Calculated properties

Formula; Space group; Case; observed; Functional; Remark; Result
Ca2HfZrO6; Fm-3m; -; -; GGA-PBE; doubtful: it includes the strain energy of another functional's geometry; ΔHf -3.22 eV/atom
PbLaSn₂O₆; R32; -; -; r2SCAN+D3(BJ); -; DOS near EF (about ±0.2 eV) 0.137 states/eV per atom
Ga4Sb3P; P-43m; -0.5% biaxial strain in the (001) plane; -; GGA-PBEsol; -; "DOS near EF (about ±0.2 eV) 0.018 states/eV per atom; strain energy Es 0.583 meV/atom; direction-averaged in-plane stress σip (positive for tension) -0.440 GPa"
MnFeCo₂Ni₄; Pmm2; -; -; MACE-MPA-0 (machine-learned potential); -; atomic volume 11.4 Å³ per atom
TiVPbS₆; -; sheet, same cell size and shape as TiVSnS₆; -; GGA-PBEsol; -; work function Φ 5.81 eV
BaCaCr₂O₆; P4/mmm; (001) plane strained biaxially by -3%; -; GGA-PBEsol; "not the ground state; doubtful"; "maximum local spin moment 1.655 Bohr magnetons; strain energy Es 13.16 meV/atom"
KCrAs2O7; C2; -; -; r²SCAN; doubtful: it includes the strain energy of another functional's geometry; ΔHf -1.70 eV/atom
AlBN₂; R3m; (0001) plane strained biaxially by +1%; -; SevenNet-l3i5 (machine-learned potential); without LO-TO splitting; ω_max(Γ) 975 cm⁻¹
Mo₄SSe₇; P3m1; (0001) plane strained biaxially by -1%; -; r2SCAN+D3(BJ); -; atomic volume 19.8 Å³ per atom
rock-salt HfC; Fm-3m; -; -; r²SCAN; -; atomic volume 12.4 Å³ per atom
monoclinic nickel(II) tungstate; -; [001] axis strained uniaxially by -0.75%; -; PBEsol+U; -; total magnetic moment per atom 0.33 μB/atom
omeiite (OsAs₂); Pnnm; -; optical gap 0.9 eV (300 K, direct); HSE06; -; calculated energy band gap 1.32 eV